Computed values

Compound, System, Functional, Remark, Relative energy ΔE referenced to 0.25 perovskite SrZrO₃ and 0.75 perovskite CaZrO₃ [meV per formula unit]
8-formula-unit SrZrO₃ perovskite supercell with 6 Ca substituted for Sr, "one quasi-random cell, stress-free", HSE06 on r²SCAN+rVV10 geometries, not checked against measurements, 34.7